{"formula": "Cu(111) (clean surface)", "case": "reaction C4H9S* + H2O → BuSH + OH* at a full inhibitor layer of butanethiol (bound by BuSH → C4H9S* + ½ H2; 6.1 per nm²), 1.48 nm² cell, gas at 10 Pa", "xc": "transition-state theory on r2SCAN+rVV10", "remark": "this method missed its lab check on layers' densities and losses", "Arrhenius activation energy of desorption of the gaseous product (250 °C) [eV]": 0.77, "log10 of the prefactor of desorption of the gaseous product in s⁻¹ (250 °C)": 19.0, "log10 of the rate constant of desorption of the gaseous product in s⁻¹ (250 °C)": 11.5}
{"formula": "3C-SiC", "case": "substitutional Ir on the C site, charge +1", "xc": "HSE06 (partly with r2SCAN force constants) + T-matrix", "remark": "not checked against measurements; the defect's scattering is probably a little low; a weak resonance can come from the cell's size; from a small supercell, whose images affect the defect strongly", "resonant phonon-scattering frequency [THz]": 2.7}
{"formula": "formation of Ti(CH3CH(CH2)CH3)Cl3* and Al(CH3CH(CH2)CH3)2Cl* from TiCl3* and Al(CH3CH(CH2)CH3)3Cl* on the Al-terminated (110) facet of Al3Ti", "xc": "RPBE//rev-vdW-DF2", "remark": "this method puts whole depositions too far uphill", "reaction energy (each species adsorbed separately) [eV]": -0.15}
{"formula": "an extra Mo atom in hydrogenated amorphous silicon nitride (SiN:H) with 20% H", "case": "charge +2, Fermi level at mid-gap, mean over cells' lowest sites", "xc": "r²SCAN", "remark": "not checked against measurements; the glass is a bond-switching model; the glass settled further in some cells", "solution energy (against bulk Mo) [eV]": 4.40, "solution energy (against a free Mo atom) [eV]": -1.22}
{"formula": "RhSi", "sg": "P213", "case": "interstitial Rh", "xc": "r²SCAN", "remark": "not checked against measurements", "effective formation energy (stoichiometric crystal at 300 °C) [eV]": 4.11}
{"formula": "amorphous In-Ga mixed oxide with a molar In-to-Ga ratio of 2:1", "case": "In atom (bonded to 6 O; 2.61 Å from the defect) at interstitial H (charge -1; as a hydroxyl; nearest metals In at 2.4 Å, In at 2.5 Å, In at 2.6 Å, Ga at 2.8 Å and In at 3.1 Å)", "xc": "r²SCAN", "remark": "such values missed their lab check, which had only other elements; a learned potential made the glass; the structure isn't a minimum in HSE06; it may ionize in a larger cell; metals trap two of the electrons, and in HSE06 such forms are almost never as stable as charge +1", "quadrupole coupling C_Q of ¹¹⁵In [MHz]": 235, "field-gradient asymmetry η": 0.58}
{"formula": "the reaction Ni(CH3C(O)CHC(CH2)O)(acac)* → Ni(acac)* + CH3C(O)CHC(CH2)O* on Si-terminated NiSi2(111)", "case": "acac: acetylacetonate", "xc": "rev-vdW-DF2", "remark": "the barrier may be too low, as DFT didn't follow the whole path; the barrier may be far too high, as the path may not begin at the reactant's lowest pose", "Ni-O distance in the transition state (breaking bond) [Å]": 2.24, "magnitude of the transition state's imaginary frequency (rigid slab) [cm-1]": 98, "net Bader charge on the adsorbate in the transition state [e]": -1.91, "zero-point correction to the forward barrier [eV]": -0.03}
{"formula": "Si–Cl bond-breaking reaction of SiCl3-Cl with HF in water", "case": "3 further explicit waters, etchant at 1 mol/L, associative path", "xc": "r2SCAN-D4/SMD//B3LYP-D4", "remark": "this method missed its lab check; the change with temperature is unreliable", "log10 of the Eyring rate per bond in s⁻¹ (80 °C, 1 mol/L of etchant)": 3.4}
{"formula": "amorphous Ga-Zn mixed oxide with a molar Ga-to-Zn ratio of 1:5", "case": "Zn atom (bonded to 4 O; 2.58 Å from the defect) at interstitial H (charge -1; as a hydroxyl; nearest metals Zn at 2.4 Å, Zn at 2.4 Å, Zn at 2.6 Å, Zn at 2.6 Å and Zn at 2.7 Å)", "xc": "HSE06 on r2SCAN geometries", "remark": "such values missed their lab check; a learned potential made the glass; metals trap two of the electrons, and in HSE06 such forms are almost never as stable as charge +1; includes a lasting rearrangement of the glass", "quadrupole coupling C_Q of ⁶⁷Zn [MHz]": 23.8}
{"formula": "reaction CH3N* → CH2N* + H* on Si-terminated ZrSi2(021) (axes c < a < b)", "xc": "optB88-vdW//rev-vdW-DF2", "remark": "not checked against measurements", "reaction energy (each species adsorbed separately) [eV]": 0.27}
{"formula": "InGaZnO4", "sg": "P2/m, monoclinic", "case": "complex formed by substitutional F on the O site and substitutional N on the O site, Ga and Zn ordered in rows, charge +1, spin 1/2, on the O site with 2 Ga and 2 Zn at a mean 2.03 Å and the O site with 3 In and 1 Zn at a mean 2.12 Å, about Cs symmetry, nucleus: Zn with 4 O at 1.94 to 2.02 Å, 2.57 Å from the atom with the most spin", "xc": "r2SCAN on HSE06 geometries", "quadrupole coupling eQVzz/h of ⁶⁷Zn [MHz]": 8.73, "net spin on the atom (in its Voronoi cell) [electrons]": 0.017}
{"formula": "bare anatase TiO2(101)", "case": "etch step CH3Cl(g) → CH3 (on 1 O) + Cl (on 1 Ti) (CH3Cl breaking its C-Cl bond), 1.16 nm² cell", "xc": "HSE06-D3(BJ)//r2SCAN+rVV10", "remark": "not checked against measurements", "activation barrier (from the adsorbed state) [eV]": 1.71, "transition-state energy (relative to the separated reactants) [eV]": 1.06, "reverse barrier [eV]": 1.89, "overall barrier (largest rise from any state to a later one) [eV]": 1.71}
{"formula": "O-site F dopant in amorphous InGaZnO (In/Ga/Zn = 2/1/2)", "case": "at an O site originally bonded to Ga at 1.90 Å, In at 2.04 Å, In at 2.11 Å, Fermi level at the conduction band minimum, against ½F2 and ½O2", "xc": "HSE", "remark": "a learned potential made the glass; not checked against measurements; one site in one model", "formation energy (charge +1) [eV]": -1.26, "formation energy (charge -1) [eV]": 0.30}
{"formula": "gas-phase reaction Te(NEtMe)2 + NH3 → Te(NH2)(NEtMe) + HNEtMe", "xc": "ωB97M-V//PBE0-D3(BJ)", "remark": "not checked against measurements; the barrier from the reactants' complex may be much higher", "activation enthalpy at 298 K (one step, from separated reactants) [kJ/mol]": 77.7, "Gibbs energy of activation at 298 K and 1 bar (one step, from separated reactants) [kJ/mol]": 123, "Gibbs energy of activation at 500 K and 1 bar (one step, from separated reactants) [kJ/mol]": 154, "Gibbs energy of activation at 700 K and 1 bar (one step, from separated reactants) [kJ/mol]": 185}
{"formula": "Co(0001) (clean surface)", "case": "reaction [C2H5O]* + HfCl4 → Cl* + [C2H5O]HfCl3 at a full inhibitor layer of ethanol (bound by EtOH → C2H5O* + ½ H2; 5.4 per nm²), 1.47 nm² cell", "xc": "optB88-vdW//r2SCAN+rVV10", "remark": "not checked against measurements; a lower path may exist; the top may be a constrained point on the way into the layer", "transition-state energy (relative to the separated reactants) [eV]": 0.35}
{"formula": "gas-phase reaction SiCl(CH3)3 + C6H5OH → Si(CH3)3(OC6H5) + HCl", "case": "second reactant: a molecular model of a phenolic hydroxyl; surface modeled: an oxidised carbon mask, or a resist", "xc": "transition-state theory with Eckart tunneling on PBE0-D3(BJ)//ωB97X-D3(BJ)", "remark": "not checked against measurements", "log10 of the rate constant in cm³ molecule⁻¹ s⁻¹ (100 °C, high-pressure limit)": -31.1, "log10 of the rate constant in cm³ molecule⁻¹ s⁻¹ (200 °C, high-pressure limit)": -27.9, "log10 of the rate constant in cm³ molecule⁻¹ s⁻¹ (300 °C, high-pressure limit)": -25.8, "log10 of the rate constant in cm³ molecule⁻¹ s⁻¹ (400 °C, high-pressure limit)": -24.3}
{"formula": "HCOOH* → HCO* + OH* on Ru(0001)", "xc": "RPBE//rev-vdW-DF2", "activation barrier from the adsorbed reactant [eV]": 0.57, "energy of the transition state relative to the gas-phase reactant [eV]": 0.38}
{"formula": "dissociation step *CNH2 → *NH2 + *C on the (110) facet of NiAl terminated by both Al and Ni", "xc": "optB88-vdW//rev-vdW-DF2", "remark": "the same calculation in rev-vdW-DF2 missed its lab check", "activation barrier from the adsorbed reactant [eV]": 0.62}
{"formula": "zinc-blende SiGe", "sg": "F-43m", "case": "Ga on Si's site next to a vacancy of Si, an ordered alloy, net spin 1 μB at charge -2 and 0 μB at charge -3", "xc": "r²SCAN", "remark": "the same atoms are lower as another defect; the pair isn't bound at some charges; one charge would lose its carrier to a band; such energies were too low in their lab check", "vertical emission energy if radiative (hole capture at charge -3) [eV]": 0.75}
{"formula": "initially clean amorphous HfO2 after adsorption of 10.0 HCl/nm²", "case": "1.20 nm² cell", "xc": "r2SCAN+rVV10", "remark": "a rebuilt layer, which a real surface needn't reach; one patch of a glass that a learned potential made", "mean Bader charge before the modification (surface Hf bonded to 1 Cl of the added atoms) [e]": 2.67, "mean Bader charge after the modification (surface Hf bonded to 1 Cl of the added atoms) [e]": 2.71, "mean length of the intact back bonds to O before the modification (surface Hf bonded to 1 Cl of the added atoms) [Å]": 2.136, "mean length of the intact back bonds to O after the modification (surface Hf bonded to 1 Cl of the added atoms) [Å]": 2.142}
{"formula": "TaC", "sg": "Fm-3m, cubic", "case": "substitutional Ge on the C site, rich limits set by the pure elements or spontaneous vacancies, ignoring other compounds", "xc": "optB86b-vdW on r2SCAN geometries", "remark": "not checked against measurements", "solution energy (Ta-rich, Ge from bulk Ge) [eV]": 3.79, "solution energy (C-rich, Ge from bulk Ge) [eV]": 4.38}
{"formula": "bare β-Si3N4 (0001) surface", "case": "N atom (bonded to 2 C and Hf) of intact adsorbed Hf(NMe2)4, coverage 0.67 per nm²", "xc": "r2SCAN ΔSCF on r2SCAN+rVV10 geometries", "remark": "not checked against measurements; the surface is metastable, as it has a lower form; partly dissociated, with a bond stretched by over 18%", "core-level N 1s binding-energy shift (relative to N bonded to 2 C and Hf in gaseous Hf(NMe2)4) [eV]": 0.44, "initial-state part of the N 1s shift (relative to N bonded to 2 C and Hf in gaseous Hf(NMe2)4) [eV]": 1.51, "final-state (screening) part of the N 1s shift (relative to N bonded to 2 C and Hf in gaseous Hf(NMe2)4) [eV]": -1.07}
{"formula": "interstitial oxygen in amorphous indium gallium oxide (In:Ga = 1:1)", "case": "at a site where it rests at charge 0 as a peroxide ion, with O bonded to Ga at 1.90 Å, In at 2.43 Å, and O bonded to In at 2.12 Å, In at 2.14 Å", "xc": "HSE06 (relaxed in HSE06)", "remark": "a learned potential made the glass; not checked against measurements, and a related check on crystals missed; one site in one model", "effective correlation energy U [eV]": -0.72}
{"formula": "boron–hafnium neutral-atom pair in isolation", "case": "lowest electronic state found", "xc": "scalar-relativistic r2SCAN", "highest occupied orbital energy (0.15 Å apart) [eV]": -5.37, "highest occupied orbital energy (0.2 Å apart) [eV]": -5.12, "highest occupied orbital energy (0.25 Å apart) [eV]": -4.73, "highest occupied orbital energy (0.3 Å apart) [eV]": -5.51, "highest occupied orbital energy (0.35 Å apart) [eV]": -5.58, "highest occupied orbital energy (0.4 Å apart) [eV]": -4.79}
{"formula": "Mg3Ir", "sg": "P6_3/mmc, hexagonal", "case": "r2SCAN structure", "xc": "LAK", "product ρλ of resistivity and mean free path (constant mean free path, along a) [×10⁻¹⁶ Ω m²]": 16.6, "product ρλ of resistivity and mean free path (constant mean free path, along c) [×10⁻¹⁶ Ω m²]": 13.4, "product ρλ of resistivity and mean free path (constant mean free path, from the conductivity's mean over directions) [×10⁻¹⁶ Ω m²]": 15.4}
{"formula": "N_Se/V_Se complex (vacancy on the opposite side of the layer) in free-standing monolayer 2H-WSe2", "xc": "r2SCAN+rVV10", "remark": "a lower bound, as the guest's own compounds aren't counted; not checked against measurements", "formation energy when neutral (W-rich, with N from N2 gas) [eV]": 1.76, "formation energy when neutral (Se-rich, with N from N2 gas) [eV]": 3.38}
{"formula": "wurtzite-type ZnO with magnesium substituted on 4.17% of the cation sites", "case": "stress-free, one quasi-random Zn46Mg2O48 cell", "xc": "r2SCAN+rVV10", "density [g/cm³]": 5.650, "effective polar phonon frequency (perpendicular to c) [cm-1]": 410, "effective polar phonon frequency (along c) [cm-1]": 387}
{"formula": "clean InP(110) surface", "case": "surface P atom (bonded to 3 In, and to Hf of the adsorbate; 0.4 Å below the adsorbate-free surface's top heavy atom) beside intact adsorbed HfCl4, coverage 0.68 per nm²", "xc": "r2SCAN ΔSCF on r2SCAN+rVV10 geometries", "remark": "its lab check passed, but had no case like this", "core-level P 2p3/2 binding energy (from the vacuum level of the adsorbate-free surface, calibrated to one measured line) [eV]": 133.64, "core-level P 2p3/2 binding-energy shift (relative to the substrate's own line) [eV]": 0.32, "initial-state part of the P 2p3/2 shift (relative to the substrate's own line) [eV]": 0.07, "final-state (screening) part of the P 2p3/2 shift (relative to the substrate's own line) [eV]": 0.25}
{"formula": "F2/α-cristobalite SiO2(101), single-silanol density 4.9 nm⁻²", "case": "coverage 0.61 per nm², intact", "xc": "r2SCAN+rVV10", "remark": "at best metastable, as a reacted form is lower in r2SCAN+rVV10", "deformation energy of the surface [eV]": 0.01, "deformation energy of the adsorbate [eV]": 0.00, "interaction energy of the deformed adsorbate and surface [eV]": -0.21, "nonlocal dispersion term of the adsorption energy [eV]": -0.09, "zero-point energy change on adsorption [eV]": 0.02, "highest harmonic wavenumber of the adsorbate [cm-1]": 951}
{"formula": "amorphous In-Zn mixed oxide with a molar In-to-Zn ratio of 1:3", "case": "Zn atom (bonded to 4 O; 3.84 Å from the defect) at interstitial H (charge -1; as H on metal; nearest metals Zn at 1.6 Å, Zn at 1.8 Å, In at 2.2 Å, Zn at 2.6 Å and Zn at 3.4 Å)", "xc": "LAK on r2SCAN geometries", "remark": "such values missed their lab check; a learned potential made the glass; usually not the lowest form at this charge; includes a lasting rearrangement of the glass", "quadrupole coupling C_Q of ⁶⁷Zn [MHz]": 12.2}
{"formula": "the gas-phase dissociative ionization e⁻ + TeCl(SMe) → Te(SMe)⁺ + Cl + 2 e⁻", "xc": "ωB97M-V//ωB97X-D3(BJ)", "remark": "not checked against measurements; a ground state's spin is unsure", "thermochemical threshold energy at 0 K [eV]": 10.82}
{"formula": "diamond cubic Si", "sg": "Fd-3m", "case": "interstitial Si, charge 0, atom: Si with 5 Si at 2.35 to 2.48 Å, bonded to the defect's own Si", "xc": "HSE06 ΔSCF on r2SCAN geometries", "remark": "such values missed their lab check; one k-point can split like atoms by about 0.3 eV; the frozen core may make Si's shifts 10 to 20% too large", "core-level Si 2p binding-energy shift (relative to the perfect crystal) [eV]": 0.37}